formula, space group, functional, remark, result
niobium(V) oxybromide (NbOBr3), Imm2, "an independent-particle absorption spectrum (r²SCAN+D4, shifted to HSE06's gap)", "by direct transitions alone, 0.10 eV above the indirect gap", photon energy at which absorption reaches 1 per μm 2.85 eV
Li2AlGe, Fm-3m, r²SCAN, -, volume 15.1 Å³/atom